Simulation summary

CuMg3Hg12S16 (I-43m), (211) surface by r²SCAN+rVV10 -> E<sub>surf</sub> 0.44 J m⁻²
tetragonal Al<sub>2</sub>Cd<sub>5</sub>Te<sub>8</sub> (I-4m2, #119), neutral v<sub>Cd</sub> defect, Cd-rich by r²SCAN+rVV10 -> E<sub>f</sub> 1.79 eV
tetragonal In<sub>3</sub>Rh<sub>4</sub>Ti (I4/mmm, #139) by r2SCAN meta-GGA -> mean E<sub>vac</sub> for a set of vacancies 1.24 eV
monoclinic BiTe<sub>2</sub> (C2/m, #12) by rev-vdW-DF2 -> cell volume per atom 34.7 Å3/atom
Zr3TiN4 (Cmmm) by r2SCAN meta-GGA -> density ρ 6.84 g/cc, formation energy with respect to competing phases 56 meV atom⁻¹, cohesion energy 7.01 eV/atom, N(E<sub>F</sub>) 0.36 per eV per atom
orthorhombic AuY<sub>2</sub>Se (Cmcm, #63) by r2SCAN meta-GGA -> density ρ 7.80 g/cc, formation energy with respect to competing phases 4 meV atom⁻¹, cohesion energy 5.05 eV/atom, N(E<sub>F</sub>) 0.47 per eV per atom
tetragonal Bi<sub>2</sub>HgPu (P4/mmm, #123) by r2SCAN meta-GGA -> magnetic moment per atom 0.00 μB per atom
trigonal TiHf<sub>2</sub>C<sub>3</sub> (P-3m1, #164), dilute limit of As doping by r2SCAN meta-GGA -> C-site substitutional solution enthalpy of As 0.55 eV, solution energy of As on the C site at saturation 1.68 eV, relaxation volume of As on the C site 13.4 Å³
clinopyroxene magnesium metagermanate, (130) face by r2SCAN meta-GGA -> E<sub>surf</sub> 1.13 J m⁻²
monoclinic MgBa<sub>2</sub>Cl<sub>6</sub> (P2<sub>1</sub>/c, #14) by r²SCAN+rVV10 -> cell volume per atom 27.4 Å3/atom
orthorhombic CdHg<sub>2</sub>TeSe<sub>2</sub> (Imm2, #44) by r²SCAN+rVV10 -> density ρ 7.20 g/cc, formation energy with respect to competing phases 42 meV atom⁻¹, cohesion energy 2.13 eV/atom
KZnAs (P63/mmc) by r²SCAN+rVV10 -> magnetic moment per atom 0.00 μB per atom
tetragonal NiHf<sub>2</sub> (I4/mcm, #140) by r2SCAN meta-GGA -> density ρ 12.98 g/cc, formation energy with respect to competing phases 13 meV atom⁻¹, cohesion energy 6.11 eV/atom, N(E<sub>F</sub>) 0.65 per eV per atom
rhombohedral Pb<sub>4</sub>GeTeS<sub>4</sub> (R3m, #160), (10-17) face by r²SCAN+rVV10 -> E<sub>surf</sub> 0.38 J m⁻²
hexagonal PdMgSi (P6<sub>3</sub>/mmc, #194) by r2SCAN meta-GGA -> formation energy per atom -0.45 eV/atom
K2NiF4-type ZrBa<sub>2</sub>O<sub>4</sub>, (001) face by r²SCAN+rVV10 -> E<sub>surf</sub> 0.74 J m⁻²
orthorhombic FeTaSi<sub>2</sub> (Pbam, #55) by r2SCAN meta-GGA -> density ρ 9.40 g/cc, formation energy with respect to competing phases 28 meV atom⁻¹, cohesion energy 5.92 eV/atom, N(E<sub>F</sub>) 0.47 per eV per atom
orthorhombic Au<sub>5</sub>Li<sub>6</sub>Na (Immm, #71), (103) face by r2SCAN meta-GGA -> work function φ 2.75 eV
tetragonal CrNb<sub>2</sub>B<sub>2</sub> (P4/mbm, #127) by r2SCAN meta-GGA -> formation energy per atom -0.66 eV/atom
monoclinic BiLiBr<sub>4</sub> (P2/c, #13) by r2SCAN meta-GGA -> bulk modulus K 19 GPa
CsCl-type InY by r²SCAN+rVV10 -> elongation of the Wulff shape 1, equilibrium morphology flatness 1, surface energy weighted by Wulff facet area fractions 1.142 J m⁻², energy of formation for a particle 5 nanometres in size -0.385 eV/atom, Wulff shape sphericity Ψ 0.96
SrZr(PO4)2 (P-1) by r²SCAN+rVV10 -> density ρ 3.98 g/cc, formation energy with respect to competing phases -4 meV atom⁻¹, cohesion energy 6.26 eV/atom
tetragonal Au<sub>2</sub>Ba<sub>5</sub>O<sub>8</sub> (I4/mmm, #139) by HSE06 hybrid DFT -> cell volume per atom 17.4 Å3/atom
orthorhombic MoK<sub>2</sub>F<sub>5</sub> (Pnma, #62) by r²SCAN+rVV10 -> density ρ 3.53 g/cc, formation energy with respect to competing phases 14 meV atom⁻¹, cohesion energy 4.43 eV/atom
Tb2MgGe2 (P4/mbm), (310) surface by r2SCAN meta-GGA -> work function φ 3.62 eV
Zn2AlO2N (Imm2), (116) surface by r2SCAN meta-GGA -> E<sub>surf</sub> 1.57 J m⁻²
triclinic Mo<sub>4</sub>Pr<sub>2</sub>O<sub>15</sub> (P-1, #2) by HSE06 hybrid DFT -> formation energy per atom -2.40 eV/atom
hexagonal GaZn<sub>2</sub>Pt (P6<sub>3</sub>/mmc, #194) by r2SCAN meta-GGA -> cell volume per atom 15.6 Å3/atom
scheelite-type potassium perruthenate by r²SCAN, harmonic -> softest optical mode frequency at the Γ point (r2SCAN, negative for an unstable mode) 65 1/cm, highest Γ-point phonon frequency without LO-TO splitting (r2SCAN) 906 1/cm, lowest r2SCAN vibrational frequency among modes that double the unit cell (negative for an imaginary mode) 44 1/cm, phonon ω<sub>min</sub> (r2SCAN, negative if imaginary, else 0) 0 1/cm, highest phonon frequency calculated with r2SCAN 924 1/cm, average phonon frequency (r2SCAN) 324 1/cm
GaSb3O6 (Cmc21), (010) surface by r2SCAN meta-GGA -> ionisation energy 6.36 eV
V2SiO4 (Fd-3m) by r2SCAN meta-GGA -> cell volume per atom 9.9 Å3/atom
SrPb3S4 (R-3m) by an optimally tuned hybrid (PBE-based) -> tuned percentage of short-range HF exchange 19.7 %, position variance ⟨r²⟩ − ⟨r⟩² of the tuning Wannier function 4.60 Å²